A top Co atom (originally bonded to 5 Cl) carrying 2 PEt3 on (10$\bar{1}$4) facet of CoCl$_{2}$ (cell area 1.49 nm²) was studied in r2SCAN+rVV10 (remark: another spin state is close in energy; crowded by its periodic images), where its Bader atomic charge of Co equals 0.96 e, its Q$_{Bader}$(ligands, total) equals 0.46 e, its outward displacement of the Co atom equals 1.92 Å, its shortest Co–surface bond length equals 2.27 Å and its number of remaining Co–surface bonds equals 2.